orthorhombic AgInTe2 (silver indium telluride) (space group #26) by r2SCAN+rVV10 → mass density 5.94 g/cm³, energy relative to competing phases 9 meV/atom, cohesive energy per atom 3.02 eV/atom [experimental value: AgInTe2 (I-42d): cohesive energy 2.68 eV per atom (heat of atomization); AgInTe2 (chalcopyrite, I-42d): density 6.12 g/cm³ (X-ray)]
NiMnAl2O6 (space group R3) by r2SCAN+U → modulus of elasticity in shear 137.9 GPa, modulus of elasticity 346 GPa
cubic Ca2LiPd (space group #225) by DFT (PBE) → net magnetic moment μ 0.00 μ_B/atom
cubic CdZrF6 (cadmium hexafluorozirconate) (space group #225) by PBE0 → bandgap calculated with the PBE0 hybrid functional 8.97 eV
2H-BaCoO3 (space group P63/mmc) by r2SCAN+U → mass density 6.13 g/cm³, energy relative to competing phases -39 meV/atom [experimental value: density 6.1 g/cm³ (BaNiO3 type)]
trigonal Mg2N2Zn (space group #156) by r2SCANh → volume 11.2 Å3/atom
tetragonal B4CoTh (space group #123) by DFT (r2SCAN) → net magnetic moment μ 0.00 μ_B/atom
tetragonal BeGa2P4Si (space group #121) by hybrid DFT (HSE06) → calculated direct gap E_g^dir 2.06 eV
rhombohedral Mo2O11Ta2 (space group #166) by r2SCAN+D4 → volume 15.4 Å3/atom
monoclinic C4H4O4Br2 (space group #15) by r2SCAN+D4 → net magnetic moment μ 0.00 μ_B/atom
MnB2O4 (space group C2/c) by r2SCAN+U+rVV10 → volume 8.3 Å3/atom
orthorhombic CdH4Na2 (space group #70) by DFT (PBE) → mass density 2.61 g/cm³, energy relative to competing phases 36 meV/atom, cohesive energy per atom 1.79 eV/atom